Within HSE06 hybrid DFT, Ga on Zr's site next to Nb on Zr's site in monoclinic ZrO2 in P21/c (charge -1, spin 1/2, about C1 symmetry, nucleus: Nb with 7 O at 1.99 to 2.28 Å, part of the defect and with the most spin) (remark: not checked against measurements) is found to have a ⁹³Nb quadrupolar coupling constant (C_Q) of 127 MHz and an EFG asymmetry parameter η of 0.20.

Within PBEsol on HSE06 geometries, a defect pair of O-site S and Hf-site Nb in baddeleyite-type hafnium oxide (charge 0, spin 1/2, on the O site with 3 Hf at a mean 2.08 Å, about C1 symmetry, nucleus: Nb with 6 O at 2.09 to 2.23 Å and 1 S at 2.31 Å, part of the defect and with the most spin) (remark: not checked against measurements) is found to have a ⁹³Nb quadrupolar coupling constant (C_Q) of 82.7 MHz.